1. tetragonal (P42/nmc) ZrO2 with Sr on 3.12% of the cation sites and compensating vacancies on 1.56% of the O sites, stress-free, one quasi-random Zr31SrO63 cell: r2SCAN+rVV10 Sr effective coordination number 6.9, mean Sr bond length 2.439 angstrom, Zr effective coordination number 6.6, mean Zr bond length 2.152 angstrom, O effective coordination number 3.3, mean O bond length 2.155 angstrom
2. orthorhombic Hf0.5Zr0.5O2 between W(001) electrodes, O atom (bonded to 1 W at 2.00 Å and 3 Zr at 2.12 to 2.44 Å; 1.9 Å into the orthorhombic Hf0.5Zr0.5O2 from the electrode's outer plane that the polarization points away from) in a stack: LAK ΔSCF on r2SCAN geometries (remark: atoms' shifts narrowly missed their lab check; one small model of the interface; the oxide's binding energies are probably too high) O 1s binding energy relative to the Fermi level, calibrated to one measured line 530.63 eV
3. C54 TiSi2, iron on the titanium site: DFT-PBEsol (remark: not checked against measurements) defect relaxation volume -8.4 Å³, local magnetic moment on the solute atom 0.0 μB, ΔM_tot (defective minus pristine cell) 0.0 μB, rate of change of formation energy with (001) in-plane biaxial tensile strain 137 meV/%, strain derivative of the defect formation energy under uniaxial tension along [100] 66 meV/%
4. the reaction HN(CH3)2* → N(CH3)2* + H* on Si-terminated tetragonal MoSi2(112): optB88-vdW//rev-vdW-DF2 (remark: not checked against measurements) ΔrE for separately adsorbed species -0.45 eV
5. a single W adatom on bare β-Mo2N(001), unreacted with the surface: DFT-PBEsol (remark: the same calculation in r2SCAN+rVV10 missed its lab check; rests on an intact structure that is metastable against reacting with the surface) E_bind vs. free atom (> 0 if bound) 6.37 eV
6. a-InGaZnO (In:Ga:Zn = 4:2:3), O atom (bonded to 3 In at 2.07 to 2.16 Å), defect-free, quenched sample 6: LAK on r2SCAN geometries (remark: such values missed their lab check; a learned potential made the glass) ¹⁷O quadrupolar coupling constant C_Q 4.55 MHz
7. 4H-SiC (P63mc), tin on the carbon site, 4H polytype, hexagonal (h) C site, charge +1, 1 unpaired electron, no free-carrier scattering, 1e20 defects/cm³, averaged over directions: HSE06 (partly with r2SCAN force constants) + T-matrix and Boltzmann transport (remark: the same calculation in r2SCAN missed its lab check on dopants that give free carriers; the defect's scattering is probably a little low; leaves out scattering by the defect's spin or reorientation; rough, as its electronic state depends on the k-points) reduction in lattice thermal conductivity at 300 K 75 %, added lattice thermal resistivity Δ(1/κL) at 300 K 6.2 m K/kW
8. gas-phase reaction Sc(SiMe3)Cl2 → ScCl2 + SiMe3: a collision-limit estimate on CCSD(T)//PBE0-D3(BJ) (remark: not checked against measurements) upper-limit estimate of log10(k∞ / s⁻¹) at T = 200 °C -7.0, upper-limit estimate of log10(k∞ / s⁻¹) at T = 300 °C -2.6, upper-limit estimate of log10(k∞ / s⁻¹) at T = 400 °C 0.5
9. BO* on Ru(10-15): RPBE//rev-vdW-DF2 (remark: the same calculation in rev-vdW-DF2 missed its lab check) energy of formation from BH3(g), H2O(g) and H2(g) -2.48 eV
10. N2O on O-terminated TiN(111), with 1 ML O in the next-layer N sites and 1/3 of the O atoms capped by H, coverage 1.08 per nm², reacted: split into N2 (unbound) and O (on Ti), 1 N-O bond opened: r2SCAN+rVV10 (remark: not checked against measurements; an idealized termination; other products may be lower) reaction energy for chemisorption from the gas, with reaction at the surface (negative = exothermic) -3.31 eV
11. La2O3 (P-3m1), A-type structure, in shear on (0001) along [-12-10], other stresses relaxed: DFT-r2SCAN (remark: the indices depend on the axes' setting, which may be turned 180° about c from the usual one; on a k-mesh that may miss the band edges) calculated bandgap under a shear strain of 17.5% 3.98 eV, calculated bandgap under a shear strain of 21% 3.95 eV
12. C (Fd-3m), interstitial C next to interstitial H, charge -1, Cs symmetry, local vibrational mode: the highest of 7 found about its light atoms, mainly a stretch of C-H: DFT-r2SCAN harmonic vibrational wavenumber 3796 cm⁻¹, harmonic LVM frequency ω after D-for-H substitution at the defect 2770 cm⁻¹, harmonic vibrational wavenumber after ¹²C → ¹³C isotopic substitution of the defect's C 3787 cm⁻¹
13. C dangling bond back-bonded to three Si atoms near the interface of SiO2 on the polar (0001) and (000-1) faces of 4H-SiC, 0.8 Å into the 4H-SiC from interface 2, the C face, (000-1), of 4H-SiC against SiO2, total charge +1, reaction: C-H + H on an anion → bare C + H2: r2SCAN + harmonic transition-state theory (remark: one path at one site in one model; only H's modes are counted; no tunnelling; the same calculation in HSE06 missed its lab check) KIE (kH/kD) of the forward reaction at 125 °C 3.7, KIE (kH/kD) of the forward reaction at 400 °C 1.9, H/D KIE for the reverse step at 125 °C 1.2, H/D KIE for the reverse step at 400 °C 1.4
14. *CH3CH2CH2 → *CH3CHCH2 + *H on CoSi2(111) (Si-terminated): RPBE//rev-vdW-DF2 (remark: not checked against measurements) ΔrE for separately adsorbed species 0.82 eV
15. (0001) surface of β-Si3N4 covered by 6.0 NH2 and 6.0 NH per nm², reaction N-H* + HfBr4 → N-HfBr3* + HBr (first ligand exchange), 1.50 nm² cell: transition-state theory on rev-vdW-DF2//r2SCAN+rVV10 (remark: r2SCAN+rVV10 missed its lab check on barriers; a lower path may exist; the products lie above the transition state) log10 r (r in s⁻¹ per free site), from the gas phase at 1 Torr and 100 °C 2.9, log10 r (r in s⁻¹ per free site), from the gas phase at 1 Torr and 200 °C 2.1, log10 r (r in s⁻¹ per free site), from the gas phase at 1 Torr and 300 °C 1.6, log10 r (r in s⁻¹ per free site), from the gas phase at 1 Torr and 400 °C 1.2
16. amorphous InGaZnO4, O atom (bonded to 2 In and 1 Ga; to 2 In and 2 Ga without the defect; 3.30 Å from the defect) at an O vacancy holding one H (charge -1; as H on metal; the missing O was bonded to 1 Ga and 3 Zn; nearest metals Zn at 1.8 Å, Zn at 1.9 Å, Zn at 2.0 Å, Ga at 3.0 Å and In at 3.3 Å): DFT-r2SCAN (remark: not checked against measurements; a learned potential made the glass; it may ionize in a larger cell; metals trap two of the electrons, and in HSE06 such forms are almost never as stable as charge +1; without the cell's charged background, about 0.2 eV higher per unit of positive charge; with the core hole its sign may differ) O 1s binding energy shift without final-state effects, relative to the O average in the defect-free film -0.29 eV, initial-state O 1s core-level binding energy shift relative to the same atom in the defect-free structure -0.21 eV
17. Si28B24N54C8H10 model of amorphous SiBCN with 8 at.% hydrogen, reaction B-C + NH3 → B-NH2 + H-C of one molecule with one B-C bond, at one 1.57 Å bond picked as typical, with the attacked B bonded to 2 N and 1 C, and the leaving C to 2 B and 2 Si at angles of 108°, 113° and 114° to the bond: transition-state theory on r2SCAN+rVV10 (remark: not checked against measurements; the glass is a bond-switching model; this glass's gap and easiest reactions may be those of defects; may be several orders of magnitude too high; no tunnelling or back reaction) log10 rate coefficient (s⁻¹, molecule already at the bond, 25 °C) -20.6, log10 of the rate in s⁻¹, normalized per bond, at the equilibrium gas loading for 1 bar and 25 °C -25.8
18. gas-phase ion-pair formation e⁻ + Cu(acac)(OH2) → Cu(OH2)⁺ + acac⁻ + e⁻, acac: acetylacetonato: r2SCAN-D4//ωB97X-D3(BJ) (remark: not checked against measurements) thermodynamic energy threshold E_thr at 0 K 7.81 eV
19. inward hopping of Si atoms at the Al3Sc(111) surface with Al/Sc termination, 1.1 Si atoms/nm², from its most stable site on the surface to that up to 2.15 Å deep: BEEF-vdW + harmonic transition-state theory on rescaled rev-vdW-DF2 geometries and vibrations (remark: not checked against measurements; the saddle leads to a state with a displaced host atom) decadic logarithm of the 200 °C rate coefficient in s⁻¹ 2.1, decadic logarithm of the 300 °C rate coefficient in s⁻¹ 3.9, decadic logarithm of the 400 °C rate coefficient in s⁻¹ 5.3
20. the reaction CH3CHCH* → CH3CCH* + H* on Cu(111): rev-vdW-DF2 C-H bond length in the transition state (breaking bond) 1.56 angstrom, rigid-slab imaginary frequency at the first-order saddle point, given as a positive number 926 cm⁻¹, transition-state net Bader charge of the adsorbate -0.63 e, E_ZPE(TS) − E_ZPE(IS) -0.18 eV
21. the reaction Al(N(CH3)2)(Cp)* → Al(N(CH3)2)* + (Cp)* on Al/Ni-terminated NiAl(110): optB88-vdW//rev-vdW-DF2 (remark: the same calculation in rev-vdW-DF2 missed its lab check; no saddle was found on the path) top of the proposed energy profile, referenced to the adsorbed reactant 1.05 eV
22. RuSi (Pm-3m), Pt on Si's site: r2SCAN + defect scattering theory (remark: not checked against measurements; spin-orbit coupling would change it) specific residual resistivity (dilute limit) 34.0 μΩ cm per at.%
23. a-Ga-Zn-O (cation ratio Ga:Zn = 5:1), O atom (bonded to 3 Ga; 2.95 Å from the defect) at an O vacancy holding one H (charge -1; as H on metal; the missing O was bonded to 3 Ga; nearest metals Ga at 1.5 Å, Ga at 1.7 Å, Ga at 2.1 Å, Ga at 3.2 Å and Ga at 3.4 Å): LAK on r2SCAN geometries (remark: such values missed their lab check; a learned potential made the glass; metals trap two of the electrons, and in HSE06 such forms are almost never as stable as charge +1) ¹⁷O quadrupolar coupling constant C_Q 5.89 MHz
24. a regular Si-O bond near the interface of amorphous SiO2 on amorphous InGaZnO4, 0.4 Å into the amorphous InGaZnO4 from interface 1, total charge 0, reaction: Si-O + H2S → Si-SH + H-O: DFT-HSE06 (remark: one path at one site in one model; not checked against measurements) ETS − EIS 3.56 eV, activation energy for the reverse reaction, Ea,r 2.18 eV, reaction energy 1.39 eV